Calculated properties

When Na2CuPO4 in Pc is calculated with r2SCAN, the density is 3.39 g/cm³, the energy above competing phases is 89 meV/atom and the cohesive energy is 4.57 eV/atom.